Computed values

| crystal | symmetry | system | functional | remark | result |
|---|---|---|---|---|---|
| Hg2CuTi-type Mn₂CoGe | - | Fe-for-Ge substitution (Fe_{Ge}), substituted fraction x = 1/8 | PBEsol | doubtful: the average over energy may be far from the value at the Fermi level itself, and can even change the other way | density of states N(E) averaged over approximately EF ± 0.4 eV 0.794 states/eV per atom; electron spin polarization in an energy window around EF 52.09 % |
| SnZrNb₂S₈ | P3m1, No. 156 | - | GFN1-xTB (tight binding) | doubtful: it relaxed to a cell whose proportions differ from the given one's by over 8% | density of states N(E) averaged over approximately EF ± 0.4 eV 0.755 states/eV per atom |
| Ir₃Cu | C2/m, No. 12 | neutral Ir vacancy (V_{Ir}) (next to 4 Cu and 8 Ir), 36 atoms per supercell | LDA | - | density of states N(E) averaged over approximately EF ± 0.4 eV 0.997 states/eV per atom |
| ordered HfSSe₀.₅Te₀.₅ | P1, No. 1 | - | optB88-vdW | - | density of states N(E) averaged over approximately EF ± 0.4 eV 0.169 states/eV per atom |
| A15 Mo3Ge | Pm-3n | Al substituting for Ge, 25% Al | PBEsol | - | density of states N(E) averaged over approximately EF ± 0.4 eV 0.493 states/eV per atom |
| YAgIn₅ | P4/mmm, No. 123 | Al-for-In substitution (Al_{In}) (12-fold site), Al doping level: 10% | PBEsol | - | density of states N(E) averaged over approximately EF ± 0.4 eV 0.399 states/eV per atom |
| MgZr₄InC₂ | P6̄m2, No. 187 | Si-for-In substitution (Si_{In}), substituted fraction x = 1/4 | HISS | - | density of states N(E) averaged over approximately EF ± 0.4 eV 0.360 states/eV per atom |
| Hf₂Ni₃Cu₄ | C2/m, No. 12 | Zr-for-Hf substitution (Zr_{Hf}), substituted fraction x = 1/8 | EV93 | - | density of states N(E) averaged over approximately EF ± 0.4 eV 0.545 states/eV per atom |
| Pt₂Al | I4/mmm, No. 139 | - | rMS-RPBEl | - | density of states N(E) averaged over approximately EF ± 0.4 eV 0.360 states/eV per atom |
| IrGe₄ | C2/c, No. 15 | - | PBEsol | - | density of states N(E) averaged over approximately EF ± 0.4 eV 0.333 states/eV per atom |
| BaRh₂B₂ | I4/mmm, No. 139 | neutral B self-interstitial (Bᵢ), 25 atoms per supercell | BLYP | - | density of states N(E) averaged over approximately EF ± 0.4 eV 0.350 states/eV per atom |
| alpha-Cu3V2O8 | P-1 | Au substituting for Cu (4-fold site), 1 in 6 | PBEsol | - | density of states N(E) averaged over approximately EF ± 0.4 eV 0.270 states/eV per atom; electron spin polarization in an energy window around EF -53.08 %; total spin moment per cell 3.995 Bohr magnetons; max. atomic spin moment ms 0.502 Bohr magnetons |
| Ca₂PdNiAs₄ | Pm, No. 6 | - | LAK | - | density of states N(E) averaged over approximately EF ± 0.4 eV 0.360 states/eV per atom |
| D019 Ti₃In | - | Bi-for-In substitution (Bi_{In}), substituted fraction x = 1/6 | r2SCAN | - | density of states N(E) averaged over approximately EF ± 0.4 eV 1.081 states/eV per atom |
| HgInCl | I4/mmm, No. 139 | Pb-for-In substitution (Pb_{In}), substituted fraction x = 1/10 | rVV10 | - | density of states N(E) averaged over approximately EF ± 0.4 eV 0.210 states/eV per atom |
| ZrIr2Zn | Fm-3m | - | HSE06 | - | density of states N(E) averaged over approximately EF ± 0.4 eV 0.091 states/eV per atom |
| HfZr₂PtTe₈ | P3m1, No. 156 | - | vdW-DF-C09 | - | density of states N(E) averaged over approximately EF ± 0.4 eV 0.280 states/eV per atom |
| Ti₃Te₅ | P1̄, No. 2 | neutral Te vacancy (V_{Te}) (site 3 of 5), 32 atoms per supercell | HSE06 | - | density of states N(E) averaged over approximately EF ± 0.4 eV 0.515 states/eV per atom |
| Ni₂AuAgSn₄ | C2/m, No. 12 | - | r2SCAN | - | density of states N(E) averaged over approximately EF ± 0.4 eV 0.432 states/eV per atom |
| Mg₃Y₃AuAgCu | P3, No. 143 | neutral Ag self-interstitial (Agᵢ), 27 atoms per supercell | r2SCAN | - | density of states N(E) averaged over approximately EF ± 0.4 eV 0.672 states/eV per atom |
| Sr₆PtBi₂ | P6̄2m, No. 189 | neutral Pt on the Bi site (Pt_{Bi}), 27 atoms per supercell | HSE06 | - | density of states N(E) averaged over approximately EF ± 0.4 eV 0.476 states/eV per atom |
| MgSc₂In | Pmmm, No. 47 | neutral Mg self-interstitial (Mgᵢ), 32 atoms per supercell | HSE06 | - | density of states N(E) averaged over approximately EF ± 0.4 eV 0.553 states/eV per atom |
| Mn2Fe4Ni | Imm2 | - | r2SCAN | - | density of states N(E) averaged over approximately EF ± 0.4 eV 0.703 states/eV per atom; electron spin polarization in an energy window around EF -56.82 %; max. atomic spin moment ms 3.646 Bohr magnetons |
| Cu₆BiO₈ | Fm3̄m, No. 225 | neutral O vacancy (V_{O}), 30 atoms per supercell | r2SCAN | - | density of states N(E) averaged over approximately EF ± 0.4 eV 0.536 states/eV per atom |